First-principles data

formula	space group	functional	Debye temperature derived from elastic moduli [K]
Cu2CdI4	I-42m	GFN1-xTB (tight binding)	147.6
cubic Al₂AgNi	#225	PBEsol	353.5
monoclinic GaAgMgTe₃	#8	PBEsol	173.2
monoclinic Mg₂SnNa₂Te₄	#12	PBEsol	132.9